DFT results

When the reaction Al(N(CH3)2)* + H* → Al* + HN(CH3)2* on Al-terminated D023-ZrAl3(110) is calculated with harmonic transition-state theory on r2SCAN+rVV10//rev-vdW-DF2 (remark: the same calculation in rev-vdW-DF2 missed its lab check on barriers; the saddle is only one stage's, and another may be higher; DFT didn't follow the whole path), the log₁₀(k1/s⁻¹), forward step, per site with θ = 1 for each adsorbed reactant, T = 200 °C is -4.1, the log₁₀(k1/s⁻¹), forward step, per site with θ = 1 for each adsorbed reactant, T = 300 °C is -0.8, the log₁₀(k1/s⁻¹), forward step, per site with θ = 1 for each adsorbed reactant, T = 400 °C is 1.5 and the log10(k_rev/s⁻¹) at 300 °C, per site at unit coverages is 0.2.
We ran harmonic transition-state theory on optB88-vdW//rev-vdW-DF2 on the decomposition of surface-bound CH₃CHCH₂ to surface-bound CH₂CHCH₂ and hydrogen adatom on Rh(100) (remark: the same calculation in rev-vdW-DF2 missed its lab check on barriers) and found that its decadic logarithm of the forward rate coefficient in s⁻¹ at 200 °C is 10.4, its decadic logarithm of the forward rate coefficient in s⁻¹ at 300 °C is 10.7, its decadic logarithm of the forward rate coefficient in s⁻¹ at 400 °C is 11.0, its log10(k_rev/s⁻¹) at 300 °C, per site at unit coverages is 6.9 and its log10 of the probability of reaction per surface impingement from the gas at 300 °C is 0.0.